First-principles data

Pca2<sub>1</sub> ZrO<sub>2</sub> (110)/Pm-3m RuAl (110) interface
functional: r²SCAN+rVV10
remark: an idealized interface; this method failed its lab check
high-frequency (clamped-ion) inverse interface capacitance: -0.6 m²/F
clamped-ion EOT penalty: -0.2 angstrom

YCu<sub>2</sub> on AlGaSb<sub>2</sub> (110)
functional: r2SCAN
interfacial energy: -0.60 J/m²

bilayer LaGeI
functional: r²SCAN+rVV10
remark: this method failed a lab check: normal stiffness
out-of-plane interlayer stiffness: 31.7 GPa/nm

P6/mmm NbB2(10-11) on I-42d CuPN2(100)
functional: r²SCAN+rVV10
remark: this method failed a lab check: work of separation
ideal work of separation (W<sub>sep</sub>): 2.33 J/m²